DFT results

According to vdW-DF-C09, double perovskite Ca2ZnWO6 has a directionally averaged hole effective mass (harmonic mean) of 0.798 mₑ.